DFT results

orthorhombic Ca2PtGe2Si in Fmmm was studied in r²SCAN, where its unscreened plasma energy of free electrons equals 3.27 eV, its least unscreened plasma energy over polarisations equals 2.39 eV, its lowest plasmon equals 14.63 eV, its sunlight absorbed by an opaque piece equals 56 %, its daylight through a 10 nm film equals 28 % and its width of hyperbolic range equals 0.00 eV.
Within r²SCAN, skutterudite LaPt4Ge12 is found to have a unscreened plasma energy of free electrons of 3.57 eV, a lowest plasmon of 17.47 eV, a sunlight absorbed by an opaque piece of 40 %, a daylight through a 10 nm film of 24 % and a mean interband ε2 from 800 to 2500 nm of 49.
Within r²SCAN, Ca2Pt3Si5 in Ibam is found to have a unscreened plasma energy of free electrons of 3.45 eV, a least unscreened plasma energy over polarisations of 3.02 eV, a lowest plasmon of 17.45 eV, a plasmonic quality −ε1/ε2 at 633 nm of 0.15, a sunlight absorbed by an opaque piece of 44 % and a daylight through a 10 nm film of 36 %.
orthorhombic Sr3PdAu2 in Cmmm was studied in r²SCAN, where its unscreened plasma energy of free electrons equals 4.98 eV, its least unscreened plasma energy over polarisations equals 4.88 eV, its lowest plasmon equals 7.22 eV, its plasmonic quality −ε1/ε2 at 633 nm equals 0.33, its sunlight absorbed by an opaque piece equals 43 % and its daylight through a 10 nm film equals 42 %.